DFT results

[LDA] BiSbS3 in #160, two-dimensional (2D) nanosheet, 3 layers: cleaving energy = 0.22 J/m^2
[PBEsol] Li4BaP2 in #141, (110)-oriented surface, 6.6 Å film: nearest-neighbor distance averaged over all atoms = 2.553 Å, film thickness t from the outermost nuclear positions = 5.565 Å, shortest nearest-neighbor distance = 2.388 Å
[PBE] Ru2CoNiAl4 in #166, Mo_Ru center, 1 in 8: mean density of states in a window of roughly ±0.4 eV centred on EF = 0.380 states/eV per atom
[WC] B2 LuAu in Pm-3m, (110) surface, 14.8 Å film: E_vac − EF = 3.60 eV
[PBE0@PBE] BiSbSe2Te in #160: calculated bandgap = 1.16 eV; vs measured: BiSbSe2Te (phase not stated): band gap 0.3 eV (single crystal, approximate, bulk gap of topological insulator)
[PBE] GaSe, V_Ga^0 center (site 1 of 3) in a sheet, 36-atom cell, Ga-rich (remark: doubtful: it includes the strain energy of another functional's geometry): defect formation energy = 2.30 eV
[PBE] MgZn2O3, (010) thin film, about 15 Å thick ({110} on the underlying cubic axes), with Co for the outermost Zn: E_vac − E_CBM = 4.96 eV
[PBE0@PBE] NaBiTe2 in #160: calculated Eg^dir = 2.193 eV
[PBE] Li2ZnSi3 in #156: unit cell dimension a = 4.072 Å, unit cell dimension c = 6.573 Å, ρ_calc = 2.877 g/cm^3, nearest-neighbor distance averaged over all atoms = 2.504 Å, shortest nearest-neighbor distance = 2.441 Å
[PBE] SnCSi6 in #160, (11-20)-oriented surface, 11.3 Å film: E_vac − EF = 4.23 eV
[PBE] ordered Zr0.5Ti0.5SiO4 in #1: V/N = 21.9 A^3/atom
[PBEsol] GaAlO3 in #146, V_Ga^0 center (6-fold site), 40-atom cell: total magnetization of the cell = 3 Bohr magnetons, maximum local spin moment = 0.253 Bohr magnetons